DFT results

With SevenNet-0+D3(BJ) (machine-learned potential), we obtain for neutral interstitial O in Sn₂GeSiO₈ (space group Cmm2, orthorhombic) (relative to the pure elements, supercell of 24 atoms) a formation energy of 2.3 eV. Calculations on a neutral Ti vacancy (12-fold site) in Ti2CSi (space group Pmm2) (under +0.8% of biaxial strain in the (001) plane (on the ordered crystal's own axes), 32-atom cell, from the pure elements) with GGA-PBEsol yield a formation energy of 2.6 eV.